Computed values

| Crystal | Space group | Theory | Result |
|---|---|---|---|
| La4Cu3Sb8 | #121 | r2SCAN+rVV10 | interband imaginary permittivity ε″ at 3 eV 15; interband imaginary permittivity ε″ at 5 eV 8.4 |
| YMn4Si2 | #65 | r²SCAN | C11 188 GPa; C12 83.3 GPa; C13 26.9 GPa; C22 174 GPa; C23 47.5 GPa; C33 193 GPa |
| RbNaCeBr6 | #163 | r2SCAN+rVV10 | first-neighbor distance r(Ce–Br) 2.79 Å; first-neighbor distance r(Na–Br) 2.93 Å; first-neighbor distance r(Rb–Br) 3.36 Å |
| NpHf2Se6 | #12 | r2SCAN+rVV10 | effective mass of electrons at an angle of 22° to [101] 1.7 m_0; effective electron mass in the b direction 3.3 m_0 |